{"compound": "orthorhombic PtZr₃C", "space_group": "No. 63", "method": "r²SCAN+rVV10", "mass density [g cm⁻³]": 9.10, "formation energy ΔEcp relative to the most competing phases [meV/atom]": -14, "cohesive energy of the solid [eV/atom]": 7.30, "N(EF) [per eV per atom]": 0.51}
{"compound": "monoclinic V₄Zn₂O₉", "space_group": "No. 15", "method": "r²SCAN+U+rVV10", "mass density [g cm⁻³]": 5.23, "formation energy ΔEcp relative to the most competing phases [meV/atom]": 37}
{"compound": "tetragonal Nb₂NiO₆", "space_group": "No. 136", "method": "r²SCAN+U+rVV10", "mass density [g cm⁻³]": 5.59, "formation energy ΔEcp relative to the most competing phases [meV/atom]": 32}
{"compound": "monoclinic WBiSbO₆", "space_group": "No. 5", "method": "r²SCAN", "mass density [g cm⁻³]": 7.97, "formation energy ΔEcp relative to the most competing phases [meV/atom]": 13, "cohesive energy of the solid [eV/atom]": 5.14}